Computed values

1. LaPrNi4In2 (space group C2/m): MACE-MPA-0 (machine-learned potential) transverse speed of sound in a polycrystal 1.929 km/s, elastic Debye temperature 239.3 K
2. (110)-oriented MgScCu2 surface (space group Fm-3m), t_film = 8.9 Å: TM work function 3.7 eV
3. InAl2AsSb2 (space group P1), neutral O interstitial, 48-atom cell: r2SCAN meta-GGA largest shift of a host atom 0.761 Å
4. (001)-oriented AuAg surface (space group Imma), t_film = 12.1 Å: r2SCAN meta-GGA density of states within about 0.2 eV of the Fermi level 0.293 states/eV per atom
5. defect chalcopyrite CdAl2S4 (space group I-4), Zn substituting for Al (site 2 of 2), 1 in 10: DFT (PBEsol) substitution energy 2.6 eV
6. ScAuOSe (space group P21): DFT (PBEsol) lattice constant a 5.431 Å, lattice constant b 5.423 Å, lattice constant c 10.52 Å
7. ScZrGa4 (space group Imm2): r2SCAN meta-GGA density of states within about 0.4 eV of the Fermi level 0.381 states/eV per atom
8. ZrRuAl (space group P-62m): r2SCAN+SOC (remark: doubtful: it includes the strain energy of another functional's geometry) energy of formation -0.7 eV per atom